Calculated properties

With r2SCAN+rVV10, we obtain for a bilayer of MoSiGeN4 (N-Si-N-Mo-N-Ge-N from the bottom) on MoSiGeN4 (N-Ge-N-Mo-N-Si-N from the bottom) sliding from AbBcBbA BaAcAaB to AbBcBbA CbBaBbC stacking (stacking order: bottom → top, anions: uppercase) (remark: not checked against measurements) a lattice constant (fixed at the monolayer value) of 2.942 Å, a magnitude of the vacuum-level difference across a freestanding MoSiGeN$_4$ layer on this lattice of 0.527 V, an interlayer binding energy (in AbBcBbA BaAcAaB stacking) of 29.87 meV/Å², a sliding barrier (out of AbBcBbA BaAcAaB stacking) of 49.94 meV per unit cell, a sliding barrier per area (out of AbBcBbA BaAcAaB stacking) of 6.661 meV/Å² and a sliding barrier (out of AbBcBbA CbBaBbC stacking) of 0.53 meV per unit cell. Calculations on a bilayer of BiTeBr (Br-Bi-Te from the bottom) on BiTeBr (Te-Bi-Br from the bottom) sliding from AbC AcB to AbC BaC stacking (stacking order: bottom → top, anions: uppercase) with rev-vdW-DF2 (remark: not checked against measurements) yield a lattice constant (fixed at the monolayer value) of 4.279 Å, a change in the electrostatic potential discontinuity, top-side minus bottom-side vacuum of 18.1 mV, a 2D switchable OOP polarization (half the absolute change in dipole moment per area) of 0.080 pC/m, a C11 component of the monolayer's 2D stiffness tensor of 29.4 N/m and a C12 component of the monolayer's 2D stiffness tensor of 7.7 N/m.